Formula & System & Theory & Remark & ⁷¹Ga C_Q [MHz] & EFG asymmetry parameter η \\
\hline
low-density amorphous InGaZnO4 (5.53 g/cm³) & Ga atom (bonded to 4 O; 3.58 Å from the defect) at interstitial H (charge -1; as H on metal; nearest metals Zn at 1.7 Å, In at 1.9 Å, Zn at 2.9 Å, In at 2.9 Å and In at 3.4 Å) & r²SCAN & such values missed their lab check; a learned potential made the glass; usually not the lowest form at this charge & 5.0 & 0.88 \\